[r2SCAN with HSE06 band edges] β-Al2TiO5 [Cmcm], Tb on Ti's site (remark: further charges may be stable; 4f levels left out): transition level above valence band (+3/0) = 1.19 eV, transition level below conduction band (+3/0) = 3.56 eV, transition level above valence band (0/-1) = 1.44 eV, transition level below conduction band (0/-1) = 3.31 eV
[r²SCAN] A15 Nb3Sn, (110) face, outermost layer half a plane of Sn, subsurface Nb: outer atoms move out from slab middle (Sn) = -0.04 Å
[r²SCAN] SeZn [R3m], (11-20) face, outermost layer SeZn, subsurface SeZn, from the bulk band edges: ionization potential = 5.94 eV [measured: SeZn (F-43m): ionisation energy 6.76 eV]
[r²SCAN] GePd3 [Cmcm], (010) face, outermost layer Pd, subsurface 2 Pd: surface energy = 1.39 J/m²
[r2SCAN+U] O2V [Pca21], (010) face, outermost layer O, subsurface V, O and O: filled surface states above valence top = 0.27 eV, tensile surface stress averaged over directions = -3.4 N/m
[r2SCAN+U] CCoO3 [R-3c], (10-14) face, outermost layer O, subsurface CoCO: moment within spheres of topmost atoms (Co) = 2.59 μB
[r2SCAN+rVV10 with HSE06 band edges] BaYCuTe3 [Cmcm], Ba vacancy, in the growth that favours it most: formation energy with Fermi level in mid gap = 0.24 eV
[r2SCAN+rVV10] Bi3SbSe6 [P21/m]: energy of formation = -0.38 eV per atom
[r2SCAN+rVV10] rock-salt SrS [Fm-3m], (210) surface, ending in half a plane of SrS over SrS: outer atoms move out from slab middle (Sr) = -0.09 Å, outer atoms move out from slab middle (S) = 0.00 Å
[r2SCAN+rVV10] Ac4PtSe3 [Cmmm], neutral Se vacancy defect (VSe), site 2b at 0.5 0 0, Se-rich: unrelaxed formation energy = 4.91 eV, change of net moment = 0.0 μB
[r2SCAN on a learned potential's paths] orthorhombic BFe3 [Pnma], Fe vacancy migration, path: the easiest: migration barrier = 0.81 eV
[HSE06] F3InMg [C2/m]: calculated layer band gap = 3.80 eV
[HSE06] Sr0.333Ca0.667Ta2O6 [Pnma], random alloy: calculated band gap = 5.06 eV
[PBE0] monoclinic HfO2, Ba–Sr complex (BaHf–SrHf): transition level above valence band (-2/-4) = 2.58 eV
[r2SCAN+rVV10 with HSE06 band edges] 2H-WSe2 [P63/mmc], Sc on W's site, in the growth that favours it most (remark: further charges may be stable): formation energy with Fermi level at valence band top (charge +1) = 2.69 eV, formation energy with Fermi level at valence band top (charge 0) = 2.39 eV, formation energy with Fermi level at valence band top (charge -1) = 2.82 eV, formation energy with Fermi level at valence band top (charge -2) = 3.63 eV
[r2SCAN+rVV10 with HSE06 band edges] rubidium tetrabromoaurate(III) (RbAuBr4) [P21/c], potassium on the rubidium site, equilibrated with the crystal's decomposition phases: formation energy with Fermi level in mid gap = 0.02 eV
[r2SCAN with HSE06 band edges] SrZrF6 [Cmme], interstitial Sr, in the growth that favours it most (remark: further charges may be stable): formation energy with Fermi level in mid gap = -0.37 eV
[r2SCAN+rVV10] C10H10Cl4MnN2 [C2/c], (20-1) face, outermost layer H, subsurface CH, from the bulk band edges: ionization potential = 5.08 eV
[r²SCAN] wurtzite GaN [P63mc], B–Cd complex (BGa–CdGa): transition level above valence band (+1/0) = -0.12 eV, transition level above valence band (0/-1) = 0.27 eV
[r²SCAN] LiScSiO4 [Pnma], (100) surface, ending in Sc over 2 O, from the bulk band edges: electron affinity = -0.43 eV
[HSE06] BaLaAuSeS2 [Cmcm], N on S's site: transition level above valence band (+1/-1) = 0.85 eV, transition level below conduction band (+1/-1) = 1.58 eV
[PBE0] hafnon (HfO4Si), F–N complex (FO–NO): transition level above valence band (+3/+2) = 1.13 eV, transition level above valence band (+2/+1) = 1.41 eV, transition level above valence band (+1/0) = 2.53 eV
[HSE06] HLa2LiO3 [Immm], (011) face, outermost layer O, subsurface La, from the bulk band edges: electron affinity = 1.68 eV
[HSE06] CuHg2BS4 [I-4], interstitial H: transition level above valence band (+1/0) = 1.25 eV, transition level below conduction band (+1/0) = 0.00 eV
[r2SCAN with HSE06 band edges] In6MoO12 [R-3], Mo vacancy defect (VMo), in the growth that favours it most: formation energy with Fermi level at valence band top (charge +4) = 0.51 eV, formation energy with Fermi level at valence band top (charge +3) = 1.96 eV, formation energy with Fermi level at valence band top (charge +1) = 6.33 eV, formation energy with Fermi level at valence band top (charge -1) = 9.83 eV, formation energy with Fermi level at valence band top (charge -2) = 11.95 eV, formation energy with Fermi level at valence band top (charge -3) = 14.34 eV
[r²SCAN] eta-carbide CCr3Nb3, (100) face, outermost layer Cr2C2, subsurface 2 Cr and, on the other side, outermost layer 2 Cr, subsurface Nb: mean surface energy = 3.40 J/m², mean tensile surface stress averaged over directions = 0.3 N/m
[r2SCAN with HSE06 band edges] AuInS [P21/c], Cr on In's site, in the growth that favours it most (remark: further charges may be stable): formation energy with Fermi level in mid gap = 2.18 eV
[r2SCAN+U] NiP2O6 [C2/c], (001) surface, ending in half a plane of O over half a plane of Ni, P, O, half a plane of O and O: filled surface states above valence top = 0.62 eV, empty surface states below conduction bottom = 1.86 eV, tensile surface stress averaged over directions = 0.0 N/m
[r2SCAN+rVV10] H2NbO6P2 [P-1]: nearest neighbours (H–P) = 1.39 Å, nearest neighbours (P–O) = 1.52 Å, nearest neighbours (Nb–O) = 1.98 Å
[r2SCAN+rVV10] BaF10Te2 [C2/c], self-trapped electron: trapping energy = 2.06 eV, level below conduction band = 4.73 eV, distortion energy = 2.67 eV, hopping barrier = 1.08 eV
[r²SCAN] Ruddlesden-Popper O4SnSr2 [I4/mmm], (110) face, outermost layer half a plane of O, subsurface Sr2SnO2: filled surface states above valence top = 0.20 eV, empty surface states below conduction bottom = 0.58 eV, tensile surface stress averaged over directions = 0.9 N/m
[r2SCAN+rVV10 with HSE06 band edges] AgBaScSe3 [P21/m]: p type limit above valence band = -0.38 eV, n type limit below conduction band = 0.42 eV